Computed values

compound & symmetry & case & method & remark & result & measured \\
\hline
InGa2Te2 & Cm & - & MACE-MPA-0 (machine-learned potential) & - & highest Gamma-point phonon wavenumber of the calculated cell 129.9 cm-1; ΔE_mix vs. R-3m In3Te2 and R-3m Ga3Te2 5.252 meV per atom & - \\
CaRh2TlSi & I4mm & at 5 GPa & r2SCAN+SOC & - & cell volume per atom 18.4 Å3/atom & - \\
WRu5 & P-62m & - & HSE06 & - & cell volume per atom 13.6 Å3/atom & - \\
Mn2CSb & P6_3/mmc & - & HSE06 & doubtful & cell volume per atom 15.9 Å3/atom & - \\
NiB4 & R-3m & +2% biaxial strain in the (0001) plane, other dimensions held & MACE-MPA-0 (machine-learned potential) & - & frequency of the lowest Γ-point optical mode (negative values denote imaginary frequencies) 189.3 cm-1 & - \\
ordered In0.8Ga0.2P0.6As0.4 & R3m & -1.5% uniaxial strain along [11-20] & r²SCAN & - & cell volume per atom 25.5 Å3/atom & - \\
ordered TiMoGe0.5Si0.5 & P4mm & on the lattice of Ti2V2GeSi & HSE06 & - & calculated energy band gap 0.00 eV & - \\
ScSF & P4/nmm & on the lattice of YSF & PBEsol & without LO-TO splitting & top zone-centre optical mode 306 cm-1 & - \\
In2Hf2O7 & C2/m & - & evGW@r2SCAN & - & calculated Eg^dir 4.819 eV & - \\
In5Al2P7 & R3m & - & r²SCAN & - & calculated Eg^dir 1.554 eV & - \\
MgZn2SeTe2 & P3m1 & - & PBEsol & - & average electron effective mass 0.11 m_0 & - \\
Sr2ScRuO6 & Fm-3m & - & mBEEF & not the ground state & net magnetization 0.30 Bohr magnetons per atom & - \\
Hf3N4 & R-3m & - & PET-OMAD-S (machine-learned potential) & - & frequency of the lowest Γ-point optical mode (negative values denote imaginary frequencies) 63.78 cm-1 & - \\
2H delafossite AgAlO2 & - & +1% uniaxial strain along [0001] & r²SCAN & - & unit-cell parameter a 2.875 Å; c lattice constant 12.38 Å; theoretical density 6.249 g/cm^3; mean NN distance 1.973 Å; shortest Al–neighbor distance in the first coordination shell 1.920 Å; maximum first-shell Al–neighbour separation r_max 1.920 Å & unstrained AgAlO2 (2H, P63/mmc): a = 2.896, c = 12.219 Å (single crystal, X-ray diffraction) \\
BeZn2Ge3As6 & C2 & - & PBEsol & - & elastic-constant Debye temperature TD 340.5 K & - \\
CSi2 & P2/m & - & HSE06 & - & cell volume per atom 12.8 Å3/atom & - \\
Pd2AuZn3 & P4/mmm & +0.5% biaxial strain in the (001) plane & r²SCAN & - & cell volume per atom 14.5 Å3/atom & - \\
ordered Cd0.5Zn0.5Al2O4 & F-43m & - & PBEsol & - & static εr 9.5 & - \\
Na2HOBr & P2_1/m & - & r²SCAN & - & average distance between Br and its 7 nearest neighbours 2.928 Å & - \\
SrV2O6 & C2/m & +1.6% biaxial strain in the (010) plane & HSE06+BSE & - & binding energy Eb of the lowest-energy direct exciton 1.490 eV; photon energy of the first optically allowed exciton resonance 2.754 eV; n(589 nm) with excitonic effects 2.288 & - \\
Bi2In2S5O & P1 & -2.25% biaxial strain in the (010) plane & vdW-DF-C09 & - & calculated Eg^dir 1.515 eV & - \\
Mg3SSeTe & Cm & - & r²SCAN & - & average high-frequency dielectric constant 4.418; n∞ (orientational average) 2.102 & - \\
AlGa3GeO8 & Cm & - & PBEsol & without LO-TO splitting & top zone-centre optical mode 800 cm-1 & - \\
Ni2SiO4 & Fd-3m & -1.5% biaxial strain in the (111) plane & r²SCAN & - & calculated energy band gap 2.35 eV & - \\